Simulation summary

Formula  Space group  System  Method  Average outward relaxation of the first-neighbor shell around the defect [Å]  Largest atomic shift in the host crystal [Å]
ordered GaSe<sub>0.375</sub>S<sub>0.625</sub>  P1, No. 1  neutral S monovacancy (site 2 of 5), calculated in a cell of 32 atoms  r2SCAN+D3(BJ)  -0.108  0.278